Calculations on Ga2AlAs3 in Imm2 with HSE06@PBE yield a calculated minimum direct band gap of 1.697 eV.